First-principles data

## Zn4As2IBr in I-4, tetragonal, biaxially strained by +1.6% in the (100) plane
r2SCAN results
lowest zone-centre optic mode frequency (negative when imaginary): 25.67 cm^-1
mean high-frequency relative permittivity: 6.651
n_avg (long-wavelength limit, mean over directions): 2.579

## Cd2TiSe2S2 in Fmm2
PET-OMAD-S (machine-learned potential) results
lowest zone-centre optic mode frequency (negative when imaginary): 42.51 cm^-1

## Hf2Ir in I4/mmm, tetragonal
optPBE-vdW results
lowest zone-centre optic mode frequency (negative when imaginary): 107.6 cm^-1

## GdTeSe2O in P4/nmm, tetragonal, cell parameters taken from LaTeSe2O
SevenNet-l3i5 (machine-learned potential) results
lowest zone-centre optic mode frequency (negative when imaginary): 21.83 cm^-1

## Cu4Si in Cmmm, orthorhombic
PET-MAD-S 1.6 (machine-learned potential) results
lowest zone-centre optic mode frequency (negative when imaginary): 74.92 cm^-1

## Cd4STe3 in Amm2, orthorhombic
LDA results
lowest zone-centre optic mode frequency (negative when imaginary): 25.44 cm^-1

## BiInS2 in R3m
PBEsol results
lowest zone-centre optic mode frequency (negative when imaginary): 47.79 cm^-1
lattice thermal conductivity at 300 K, averaged over x, y and z: 0.868 W/(m·K)
κ_lat ⊥ c at 300 K: 1.038 W/(m·K)
c-axis κ_lat at 300 K: 0.527 W/(m·K)
isotropic average of the lattice thermal conductivity tensor at 300 K in the absence of isotopic disorder: 0.868 W/(m·K)

## SrMnGe in P4/nmm, -2% uniaxial strain along [001]
PBEsol results
lowest zone-centre optic mode frequency (negative when imaginary): 84.48 cm^-1